DFT results

cubic aluminum chromium fluoride (AlCrF6) (Fm-3m, cubic)
functional: r2SCAN+U
crystal density: 3.16 g/cc

rhombohedral intermetallic Zn2Ga6Al (R3, rhombohedral)
functional: DFT-r2SCAN
crystal density: 5.96 g/cc

monoclinic intermetallic Ag4Zn2Ga5 (C2/m, monoclinic)
functional: DFT-r2SCAN
crystal density: 8.25 g/cc

monoclinic thallium hafnium molybdenum oxide (Tl8HfMo6O24) (C2/m, monoclinic)
functional: DFT-r2SCAN
crystal density: 6.53 g/cc